Calculated properties

- CuZnO2 (P-4m2): optB88-vdW (remark: doubtful) lowest ω_opt(Γ) (< 0 if imaginary) 97.36 cm⁻¹
- S8Se2Sn5 (P-3m1), P-3m1 configuration, 20% heteroatomic pairs: PBE+D3(BJ) crystallographic density D_x 4.848 g/cm^3, mean NN distance 2.603 Å, a-axis lattice constant 3.698 Å, unit-cell edge length c 29.15 Å
- GeHfO4 (P-4m2): PBE m_e* 0.24 m_e
- C5Mo2TaW2 (P3m1), P3m1 configuration, 20% heteroatomic pairs: PBEsol near-Fermi-level density of states (DOS, window half-width ≈ 0.4 eV) 0.293 states/eV per atom
- Ge2PdTi (Pmn21): SCAN (remark: doubtful: it includes the strain energy of another functional's geometry) E_f -0.45 eV atom⁻¹
- Cu5Ni2 (R-3m), under biaxial strain of -1.2% in the (0001) plane: LDA near-Fermi-level density of states (DOS, window half-width ≈ 0.2 eV) 0.509 states/eV per atom, strain energy 4.091 meV/atom, mean biaxial stress (tension positive) -5.196 GPa
- AlMoRu2 (Fm-3m), 3 GPa: PBE near-Fermi-level density of states (DOS, window half-width ≈ 0.2 eV) 0.864 states/eV per atom, Fermi-surface average of v_F 2.583 10⁵ m/s
- Be2Ge (Fm-3m), under biaxial strain of +0.75% in the (110) plane: PBEsol near-Fermi-level density of states (DOS, window half-width ≈ 0.2 eV) 0.088 states/eV per atom, strain energy 0.859 meV/atom, mean biaxial stress (tension positive) 1.561 GPa
- Ba2LaO6Ta (R-3): r2SCAN+rVV10 E_f -3.44 eV atom⁻¹
- Pb3SnRu2O9 (P4/mmm), +1% biaxial strain in the (100) plane: PET-OMat-S (machine-learned potential) strain energy 2.105 meV/atom, mean biaxial stress (tension positive) 2.466 GPa
- Ge3O8Sn5 (Cm), 1 GPa: HSE06@PBE computed smallest direct gap 2.387 eV
- Ga2LaRh3 (P6/mmm), under biaxial strain of -1% in the (0001) plane: PBEsol strain component in the direction normal to (0001) 0.871 %
- GeO4Sn (Cmmm), uniaxial strain ∥ [100]: +1.5%: rigid-ion Morse (force field) cell volume per atom 10.7 Å³ per atom
- CuBiS3 (R3c), at 6 GPa: PBEsol cell volume per atom 18.1 Å³ per atom
- Al8Ir2NiRh (C222): r²SCAN near-Fermi-level density of states (DOS, window half-width ≈ 0.4 eV) 0.393 states/eV per atom
- Ta3NbS10 (Pmm2): PBE near-Fermi-level density of states (DOS, window half-width ≈ 0.4 eV) 0.337 states/eV per atom